Calculated properties

Ga1 Ru2 Y5 (Fmmm) by r2SCAN => D(E) averaged from about 0.4 eV below to about 0.4 eV above E_F 0.718 states/eV per atom
Li3 Tl1 (Fm-3m), Cd_Tl, on 1 of 8 sublattice sites by AM05 => D(E) averaged from about 0.4 eV below to about 0.4 eV above E_F 0.387 states/eV per atom
CaYAuAg (F-43m) by HSE06 => D(E) averaged from about 0.4 eV below to about 0.4 eV above E_F 0.554 states/eV per atom
Pd9Sn2Bi (P4/mmm), Al substituting for Sn, 1 in 4 by BEEF-vdW (remark: doubtful: the average over energy may be far from the value at the Fermi level itself, and can even change the other way) => D(E) averaged from about 0.4 eV below to about 0.4 eV above E_F 0.325 states/eV per atom
Pd2NiAu (P4/mmm), Ag substituting for Au, 12.5% Ag by r²SCAN-L => D(E) averaged from about 0.4 eV below to about 0.4 eV above E_F 0.900 states/eV per atom, spin polarization near E_F -56.74 %, net spin magnetization integrated over the cell 10.73 Bohr magnetons, largest on-site spin moment 0.936 Bohr magnetons
Ni3 Zr2 (Cmce) by LDA => D(E) averaged from about 0.4 eV below to about 0.4 eV above E_F 1.029 states/eV per atom
Co1 Ru3 Ta1 Ti3 (P4mm) by r2SCAN => D(E) averaged from about 0.4 eV below to about 0.4 eV above E_F 0.374 states/eV per atom, spin polarization near E_F 31.26 %, largest on-site spin moment 1.658 Bohr magnetons
Al4 Cu7 Ga1 (P-1), neutral V_Al (next to 3 Al, 8 Cu and 1 Ga), 24-atom host supercell by LDA (remark: doubtful) => D(E) averaged from about 0.4 eV below to about 0.4 eV above E_F 0.242 states/eV per atom
B2 Co3 Sr1 (P6/mmm), neutral V_Co, 36-atom host supercell by r2SCAN => D(E) averaged from about 0.4 eV below to about 0.4 eV above E_F 0.417 states/eV per atom
CaYAgCu (F-43m), Pb substituting for Ag, 1 in 8 by HSE06 => D(E) averaged from about 0.4 eV below to about 0.4 eV above E_F 0.584 states/eV per atom
Mg12In3Ga (P4/mmm) by r2SCAN (remark: doubtful) => D(E) averaged from about 0.4 eV below to about 0.4 eV above E_F 0.350 states/eV per atom
YbRhIn5 (P4/mmm), Ca substituting for Yb, 1 in 4 by HSE06 (remark: doubtful) => D(E) averaged from about 0.4 eV below to about 0.4 eV above E_F 0.333 states/eV per atom